Calculated properties

crystal & space group & case & functional & result & experimental value \\
\hline
Sc3CuO & R-3c & - & r2SCAN+rVV10 & mean surface energy of the equilibrium shape 1.837 J/m²; share of the equilibrium shape on its main form of face 22 %; flatness of the equilibrium shape 1; elongation of the equilibrium shape 1; sphericity of the equilibrium shape 0.97; formation energy of a 5 nm particle -1.280 eV per atom & - \\
Y2Ni4GaGe3 & P4mm & - & r2SCAN+rVV10 & mean surface energy of the equilibrium shape 1.61 J/m²; flatness of the equilibrium shape 1.343; elongation of the equilibrium shape 1; sphericity of the equilibrium shape 0.93; formation energy of a 5 nm particle -0.495 eV per atom & - \\
Mn3FeGe2 & Amm2 & - & r2SCAN meta-GGA & mean surface energy of the equilibrium shape 1.185 J/m²; share of the equilibrium shape on its main form of face 26 %; flatness of the equilibrium shape 1.06; elongation of the equilibrium shape 1.04; sphericity of the equilibrium shape 0.95; formation energy of a 5 nm particle 0.042 eV per atom & - \\
ordered HgSe0.75S0.25 & P-4m2 & face: (0 0 1) & r2SCAN meta-GGA & mean surface energy of the equilibrium shape 0.15 J/m²; share of the equilibrium shape on its main form of face 64 %; flatness of the equilibrium shape 1.02; elongation of the equilibrium shape 1; formation energy of a 5 nm particle -0.202 eV per atom; share of the equilibrium shape on {001} 32.7 % & - \\
BaMg4Si3 & P4/mmm & - & DFT (PBEsol) & mean surface energy of the equilibrium shape 0.83 J/m²; share of the equilibrium shape on its main form of face 43 %; flatness of the equilibrium shape 1.125; elongation of the equilibrium shape 1; sphericity of the equilibrium shape 0.93; formation energy of a 5 nm particle -0.161 eV per atom & - \\
rutile GeO2 & P4_2/mnm & - & r2SCAN+rVV10 & mean surface energy of the equilibrium shape 1.69 J/m²; share of the equilibrium shape on its main form of face 26 %; flatness of the equilibrium shape 1; elongation of the equilibrium shape 1.49; sphericity of the equilibrium shape 0.939; formation energy of a 5 nm particle -1.779 eV per atom & - \\
Sc2TiO5 & Cmcm & - & r2SCAN meta-GGA & mean surface energy of the equilibrium shape 0.98 J/m²; share of the equilibrium shape on its main form of face 46 %; flatness of the equilibrium shape 1.186; elongation of the equilibrium shape 1.05; sphericity of the equilibrium shape 0.87; formation energy of a 5 nm particle -3.551 eV per atom & - \\
SrCaNi2Zn2 & Pmc2_1 & - & r2SCAN meta-GGA & mean surface energy of the equilibrium shape 0.76 J/m²; share of the equilibrium shape on its main form of face 49 %; flatness of the equilibrium shape 1.05; elongation of the equilibrium shape 1.26; sphericity of the equilibrium shape 0.92; formation energy of a 5 nm particle -0.023 eV per atom & - \\
TaRhSi & Pnma & - & r2SCAN meta-GGA & mean surface energy of the equilibrium shape 2.58 J/m²; share of the equilibrium shape on its main form of face 41 %; flatness of the equilibrium shape 1.03; elongation of the equilibrium shape 1.01; sphericity of the equilibrium shape 0.95; formation energy of a 5 nm particle -0.589 eV per atom & - \\
GdInO3 & P6_3/mmc & face: (1 0 10) & r2SCAN meta-GGA & mean surface energy of the equilibrium shape 1.31 J/m²; flatness of the equilibrium shape 1; elongation of the equilibrium shape 1.34; formation energy of a 5 nm particle -2.622 eV per atom & - \\
HfVAs & I4/mmm & - & r2SCAN meta-GGA & mean surface energy of the equilibrium shape 1.678 J/m²; flatness of the equilibrium shape 1; elongation of the equilibrium shape 1.11; sphericity of the equilibrium shape 0.93; formation energy of a 5 nm particle -0.651 eV per atom & - \\
Sc3Hf2Si4 & Pnma & - & r2SCAN meta-GGA & mean surface energy of the equilibrium shape 1.64 J/m²; share of the equilibrium shape on its main form of face 20 %; flatness of the equilibrium shape 1.021; elongation of the equilibrium shape 1.05; sphericity of the equilibrium shape 0.96; formation energy of a 5 nm particle -0.577 eV per atom & - \\
NbSi & Pnma & - & r2SCAN+rVV10 & mean surface energy of the equilibrium shape 1.816 J/m²; share of the equilibrium shape on its main form of face 39 %; flatness of the equilibrium shape 1.07; elongation of the equilibrium shape 1.22; sphericity of the equilibrium shape 0.91; formation energy of a 5 nm particle -0.380 eV per atom & - \\
Tb2In3Pb3 & P4mm & - & r2SCAN+rVV10 & mean surface energy of the equilibrium shape 0.77 J/m²; flatness of the equilibrium shape 1.11; elongation of the equilibrium shape 1; sphericity of the equilibrium shape 0.93; formation energy of a 5 nm particle -0.321 eV per atom & - \\
BaSnSb2 & P2_1/m & - & r2SCAN+rVV10 & mean surface energy of the equilibrium shape 0.53 J/m²; share of the equilibrium shape on its main form of face 21 %; flatness of the equilibrium shape 1.161; elongation of the equilibrium shape 1.04; sphericity of the equilibrium shape 0.93; formation energy of a 5 nm particle -0.518 eV per atom & - \\
Sc2TiN3 & P-3m1 & - & r2SCAN meta-GGA & mean surface energy of the equilibrium shape 1.391 J/m²; share of the equilibrium shape on its main form of face 100 %; flatness of the equilibrium shape 1; elongation of the equilibrium shape 1.01; sphericity of the equilibrium shape 0.81; formation energy of a 5 nm particle -1.966 eV per atom & - \\
CaScBi & P4/nmm & - & r2SCAN+rVV10 & mean surface energy of the equilibrium shape 0.71 J/m²; flatness of the equilibrium shape 1.442; elongation of the equilibrium shape 1; sphericity of the equilibrium shape 0.88; formation energy of a 5 nm particle -0.625 eV per atom & - \\
ZrTi2Co & P4/mmm & - & r2SCAN meta-GGA & mean surface energy of the equilibrium shape 1.85 J/m²; share of the equilibrium shape on its main form of face 37 %; flatness of the equilibrium shape 1.12; elongation of the equilibrium shape 1; sphericity of the equilibrium shape 0.94; formation energy of a 5 nm particle 0.105 eV per atom & - \\
Na3Fe5O9 & C2/c & - & r2SCAN+rVV10 & mean surface energy of the equilibrium shape 1.07 J/m²; share of the equilibrium shape on its main form of face 34 %; flatness of the equilibrium shape 1.49 & - \\
TiTaSi & I4/mmm & - & r2SCAN meta-GGA & mean surface energy of the equilibrium shape 2.16 J/m²; flatness of the equilibrium shape 1; elongation of the equilibrium shape 1.26; sphericity of the equilibrium shape 0.92; formation energy of a 5 nm particle -0.329 eV per atom & - \\
La3BiO6 & I2_13 & - & r2SCAN meta-GGA & mean surface energy of the equilibrium shape 0.69 J/m²; flatness of the equilibrium shape 1; elongation of the equilibrium shape 1; sphericity of the equilibrium shape 0.909; formation energy of a 5 nm particle -2.959 eV per atom & - \\
HfTa2 & I4/mmm & - & r2SCAN meta-GGA & mean surface energy of the equilibrium shape 2.22 J/m²; share of the equilibrium shape on its main form of face 30 %; flatness of the equilibrium shape 1.052; elongation of the equilibrium shape 1; sphericity of the equilibrium shape 0.96; formation energy of a 5 nm particle 0.434 eV per atom & - \\
Hf3Pd3Al2 & Cmcm & - & r2SCAN meta-GGA & mean surface energy of the equilibrium shape 1.678 J/m²; share of the equilibrium shape on its main form of face 23 %; flatness of the equilibrium shape 1.03; elongation of the equilibrium shape 1.06; sphericity of the equilibrium shape 0.96; formation energy of a 5 nm particle -0.403 eV per atom & - \\
ScHf2Ir3 & P4/mmm & - & r2SCAN meta-GGA & mean surface energy of the equilibrium shape 1.65 J/m²; flatness of the equilibrium shape 1.08; elongation of the equilibrium shape 1; sphericity of the equilibrium shape 0.91; formation energy of a 5 nm particle -0.790 eV per atom & - \\
ordered Zr0.75Ti0.25N & Cmmm & - & r2SCAN meta-GGA & mean surface energy of the equilibrium shape 1.524 J/m²; flatness of the equilibrium shape 1; elongation of the equilibrium shape 1.02; sphericity of the equilibrium shape 0.81; formation energy of a 5 nm particle -1.732 eV per atom & - \\
K2PdS2 & Immm & - & r2SCAN meta-GGA & mean surface energy of the equilibrium shape 0.43 J/m²; share of the equilibrium shape on its main form of face 54 %; flatness of the equilibrium shape 1.22; elongation of the equilibrium shape 1.736; sphericity of the equilibrium shape 0.87; formation energy of a 5 nm particle -0.992 eV per atom & - \\
ScPtIn & P-62m & - & r2SCAN+rVV10 & mean surface energy of the equilibrium shape 1.57 J/m²; share of the equilibrium shape on its main form of face 41 %; flatness of the equilibrium shape 1.16; elongation of the equilibrium shape 1; sphericity of the equilibrium shape 0.97; formation energy of a 5 nm particle -0.789 eV per atom & - \\
La3NI3 & I4_132 & - & r2SCAN+rVV10 & mean surface energy of the equilibrium shape 0.43 J/m²; flatness of the equilibrium shape 1; elongation of the equilibrium shape 1; formation energy of a 5 nm particle -1.430 eV per atom & - \\
Ti7Sn4 & P63/mmc & - & r2SCAN meta-GGA & mean surface energy of the equilibrium shape 1.492 J/m²; share of the equilibrium shape on its main form of face 49 %; flatness of the equilibrium shape 1.05; elongation of the equilibrium shape 1; sphericity of the equilibrium shape 0.95; formation energy of a 5 nm particle -0.153 eV per atom & - \\
SnV2O6 & P4_2/mnm & - & r2SCAN+rVV10 & mean surface energy of the equilibrium shape 1.14 J/m²; share of the equilibrium shape on its main form of face 56 %; flatness of the equilibrium shape 1; elongation of the equilibrium shape 1.657; formation energy of a 5 nm particle -2.311 eV per atom & - \\
Ga & Cmce & - & r2SCAN meta-GGA & mean surface energy of the equilibrium shape 0.734 J/m²; share of the equilibrium shape on its main form of face 26 %; flatness of the equilibrium shape 1.24; elongation of the equilibrium shape 1.02; sphericity of the equilibrium shape 0.95; formation energy of a 5 nm particle 0.112 eV per atom & mean surface energy = 0.767 J/m² (283 to 293 K) \\
Ca3Pd2Zn2P4 & P-3m1 & - & r2SCAN meta-GGA & mean surface energy of the equilibrium shape 0.76 J/m²; share of the equilibrium shape on its main form of face 35 %; flatness of the equilibrium shape 1.364; elongation of the equilibrium shape 1; sphericity of the equilibrium shape 0.89; formation energy of a 5 nm particle -0.867 eV per atom & - \\